First-principles data

Rb2AcLaSe4 [P2/m] was studied in DSH, where its calculated minimum direct band gap equals 3.940 eV.
Within DD-RSH-CAM, orthorhombic RbAuS [Cmcm] is found to have a calculated minimum direct band gap of 4.041 eV.
ScIn3GaN5 [R3m] (-1.5% biaxial strain in the (0001) plane) was studied in HISS, where its calculated minimum direct band gap equals 2.225 eV, its E(ε) − E(0) equals 6.836 meV per atom and its average in-plane normal stress (+ tensile, − compressive) equals -5.261 GPa.
Within revTPSS, rhombohedral Al$_{3}$B$_{2}$P$_{3}$As$_{2}$ [R3m] (+0.75% equibiaxial strain in (0001)) is found to have a calculated minimum direct band gap of 0.637 eV.
ZrAuAl [F-43m] (-1% biaxial strain in the (001) plane) was studied in HSE12, where its calculated minimum direct band gap equals 0.929 eV.
tetragonal AgPbTeF [P4/nmm] (at 1.5 GPa) was studied in r²SCANh, where its calculated minimum direct band gap equals 2.239 eV.
orthorhombic SrMg$_{2}$O$_{3}$ [Immm] was studied in hybrid DFT (HSE06), where its calculated minimum direct band gap equals 4.983 eV.
Within hybrid DFT (HSE06), rhombohedral ZnInPS [R3m] is found to have a calculated minimum direct band gap of 1.701 eV.
tetragonal Be$_{2}$SnSiP$_{4}$ [I$\bar{4}$] was studied in EV93, where its calculated minimum direct band gap equals 1.674 eV.
monoclinic Cd$_{2}$Mg$_{2}$SeS$_{3}$ [C2] was studied in HISS, where its calculated minimum direct band gap equals 3.510 eV and its directionally averaged hole effective mass (harmonic mean) equals 0.543 m0.
Within hybrid DFT (HSE06), cubic LiZrIrPb [F$\bar{4}$3m] is found to have a calculated minimum direct band gap of 2.395 eV and a directionally averaged hole effective mass (harmonic mean) of 0.570 m0.
Experiment gives Al0.5In0.5P (alloy, F-43m) a smallest direct gap of 2.61 eV (film, 6e+17 carriers per cm³, p-type cladding layer in laser structure, photoreflectance). Within hybrid DFT (HSE06), trigonal InAlP$_{2}$ [P3m1] (uniaxial strain ∥ [0001]: -2.25%) is found to have a calculated minimum direct band gap of 2.354 eV.